DFT results

PET-OMat-S (machine-learned potential) run on Pt3Ni3Sn2 (P-4m2) (remark: without LO-TO splitting) finished: highest zone-center phonon = 205 cm⁻¹
PET-OMat-S+D3(BJ) (machine-learned potential) run on Mg₂CaAs₂ (No. 164) (remark: without LO-TO splitting) finished: highest zone-center phonon = 285 cm⁻¹
DFT (PBEsol) run on CdHgTe2 (P3m1), at 1 GPa (remark: without LO-TO splitting) finished: highest zone-center phonon = 150 cm⁻¹
SevenNet-l3i5 (machine-learned potential) run on B2 TiCo (Pm-3m) (remark: without LO-TO splitting) finished: highest zone-center phonon = 117 cm⁻¹